Computed values

[EAM (force field)] Fe3Cu5 [#99]: lowest optical phonon at the zone centre (negative if imaginary) = 118.7 cm⁻¹